Computed values

crystal, space group, system, theory, remark, result
gaseous CHFBr2, -, name: dibromofluoromethane, B2GP-PLYP-D3(BJ)//ωB97X-D3(BJ), not checked against measurements, adiabatic ionization energy (AIE) including structural rearrangement of the cation 10.28 eV; AEA (anion consists of loosely bound fragments) 1.06 eV; VDE of the anionic complex of weakly interacting fragments 3.79 eV
"m-Hf0.5Zr0.5O2 (111) slab in vacuum (P21/c, 5 cation layers)", -, "alternating Hf and Zr planes, -1.5% biaxial strain, clean surfaces", PBEsol on r2SCAN+rVV10 geometries, not checked against measurements, "specific surface energy (mean of both faces, relative to the equally strained crystal) 1.3 J/m2; ΔE vs. unstrained bulk m-phase (P21/c) 397.1 meV per cation; energy of the corresponding bulk at the same strain with respect to unstrained monoclinic (P21/c) bulk 16.2 meV per cation; absolute value of the vacuum-level discontinuity across the film 0.02 eV"
"Hf(OMe)4 adsorbed on hydroxylated monoclinic ZrO2(-111), with 4.5 bridging OH per nm²", -, "undissociated, 0.75 molecules/nm²", HSE06-D3//r2SCAN+rVV10, "not checked against measurements; counts from the monomer, though the vapour can be largely dimers; a bond of the surface opens", binding energy to the surface (negative if bound) -4.27 eV
gas-phase reaction IrCp(CO)(PEt3) → IrCp(CO) + PEt3, -, -, CCSD(T)//PBE0-D3(BJ), not checked against measurements; a ground state's spin is unsure, bond dissociation enthalpy at 298 K 322.8 kJ mol⁻¹
"amorphous multicomponent oxide with In, Ga and Zn cations in a mole ratio of 1:1:2", -, "O atom (bonded to 2 In and 1 Zn; 3.07 Å from the defect) at an O vacancy holding one H (charge +1; as H on metal; the missing O was bonded to 1 Ga and 2 Zn; nearest metals Zn at 1.7 Å, Zn at 1.8 Å, Ga at 2.6 Å, Zn at 3.1 Å and Ga at 3.2 Å)", DFT-r2SCAN, "not checked against measurements; a learned potential made the glass; without the cell's charged background, about 0.2 eV higher per unit of positive charge; with the core hole its sign may differ", "ΔEB(O 1s, initial state) with respect to the pristine-film O average -0.70 eV; defect-induced initial-state shift in the O 1s binding energy of the same atom -0.05 eV"
S vacancy near the interface of amorphous HfO2 on single-layer WS2, -, "in monolayer WS2, 1.5 Å from interface 1, coordinated by 3 W", HSE06+D3(BJ), one site in one model; one charge is only metastable; this method missed its lab check, "(-1/-2) charge transition level above the VBM of monolayer WS2 2.16 eV; transition level below conduction band of monolayer WS2 (-1/-2) -0.09 eV; Et − Ev (-1/-2), a-HfO2 3.41 eV; separation between the amorphous HfO2 conduction-band edge and the -1/-2 trap level, EC − Et 2.14 eV"
Ta diffusion within the Σ5 symmetric tilt grain boundary with (310) boundary plane and [001] tilt axis in fcc Cu, -, -, DFT-r2SCAN, this method missed its lab check, activation energy for migration of the Ta–vacancy pair on Cu sites along [001] 1.35 eV; activation energy for migration of the Ta–vacancy pair on Cu sites along [1-30] 1.60 eV; energy barrier for Ta interstitial or interstitialcy migration along [001] 1.53 eV; energy barrier for Ta interstitial or interstitialcy migration along [1-30] 1.83 eV
"W(NtBu)2(NMe2)2 adsorbed on Si(111), with one CH3 on each top Si atom", -, "coverage 0.65 per nm², intact", r2SCAN+rVV10, -, smallest interatomic distance between non-bonded adsorbate H and surface H atoms 2.28 Å
polar orthorhombic (Pca21) ZrO2 with In on 6.25% of the cation sites and compensating vacancies on 1.56% of the O sites, -, "coherently strained (111) film, +2% biaxial, disorder represented by one Zr30In2O63 quasirandom cell, single ferroelectric domain, 1-axis long, 3-axis parallel to the fluorite-referenced polarization", DFT-PBEsol, not checked against measurements, piezoelectric constant e33 -1.35 C/m²; piezoelectric constant e31 -2.19 C/m²; piezoelectric constant e32 -1.85 C/m²; piezoelectric constant e15 -0.31 C/m²; piezoelectric constant e24 0.73 C/m²
bare AlN(10-10) surface, -, "N atom (bonded to 3 H, and to Al of the surface; donating an H bond to N) of intact adsorbed NH3, at a coverage of 1.08/nm²", PBEsol ΔSCF on r2SCAN+rVV10 geometries, not checked against measurements, N 1s chemical shift referenced to the nitrogen atom bonded to 3 H in the free NH3 molecule 0.14 eV
(001)-oriented polar orthorhombic Hf0.5Zr0.5O2 (space group Pca2_1) between short-circuited (110)-oriented tungsten electrodes, -, "8 cation planes thick, ordered alloy, bcc W strained to fit the film, abrupt single-domain model, polarization counted from cubic fluorite, with 1/2 F added for each outermost cation at its top interface, at the bottom electrode", PBEsol on r2SCAN+rVV10 geometries, the same calculation in r2SCAN+rVV10 missed its lab check; includes any change in the interface's bonding, ΔφBn on switching P from pointing toward the electrode to pointing away from it -0.17 eV
Ni7Lu3B2, P63/mmc, after r2SCAN structural relaxation, LAK + Boltzmann transport with a constant relaxation time, the same calculation in r2SCAN missed its lab check on Hall coefficients for a constant mean free path, ordinary Hall effect (OHE) coefficient in a weak a-axis magnetic field at 295 K (negative for electrons) -3.40 ×10⁻¹⁰ m³/C; normal Hall coefficient at 295 K in a weak magnetic field parallel to c (negative for n-type conduction) 0.019 ×10⁻¹⁰ m³/C; direction-averaged ordinary low-field Hall coefficient RH at 295 K (negative for electrons) -2.26 ×10⁻¹⁰ m³/C
gaseous methanesulfonic acid (MeSO3H), -, "O atom (bonded to S; one of 2 alike), free molecule", r2SCAN ΔSCF on r2SCAN+rVV10 geometries, -, "O 1s binding energy (referenced to the vacuum level, calibrated to one measured line) 538.39 eV; O 1s chemical shift referenced to the oxygen atom bonded to 2 H in the free H2O molecule -1.50 eV; initial-state O 1s chemical shift referenced to O bonded to 2 H atoms in the free H2O molecule 0.05 eV; screening contribution to the O 1s binding energy shift with respect to O bound to 2 H atoms in gaseous H2O -1.55 eV"
"Ge- and Ti-codoped o-Hf0.5Zr0.5O2 (Pca2₁), Ge at 6.25% and Ti at 6.25% of the cation sublattice", -, "zero external stress, random alloy modelled by one Hf14Zr14Ge2Ti2O64 SQS", DFT-r2SCAN, -, "average clamped static dielectric constant 32.7; static dielectric constant along the long a axis at fixed strain 21.3; low-frequency dielectric constant along [010], clamped cell 35.2; static relative permittivity εr along the polar c-axis at constant strain 41.4"
amorphous Si3N4 with 4.3 NH2 and 4.3 NH per nm², -, "reaction N-H* + HfCp(NMe2)3 → N-Hf(C5H5)(NMe2)2* + HNMe2 (HfCp(NMe2)3 = (cyclopentadienyl)tris(dimethylamido)hafnium) at a full inhibitor layer of butylamine (bound by BuNH2 → C4H11N*; 1.7 per nm²), 1.16 nm² cell, gas at 10 Pa", transition-state theory on HSE06-D3(BJ)//r2SCAN+rVV10, not checked against measurements; a spectator ligand has slipped on or left its metal; an unconfirmed saddle; its edge-sharing tetrahedra may be unusually reactive; one patch of a glass that a learned potential made; the separated products may be too high; the slab has a lower form; with estimated vibrations, "log10(r_net / s⁻¹) per site at 150 °C, competing reactions neglected -6.0; log10(r_net / s⁻¹) per site at 250 °C, competing reactions neglected -5.8; log10(r_net / s⁻¹) per site at 350 °C, competing reactions neglected -5.6"
aqueous half-reaction [RuO4] + H2O + H⁺ + e⁻ ⇌ [RuO3(OH)(H2O)], -, -, ωB97M-V/SMD//B3LYP-D4 with 12 explicit outer waters, the method's mean absolute error on like measurements is 0.19 V; spin-contaminated, E⁰ vs. standard hydrogen electrode 1.55 V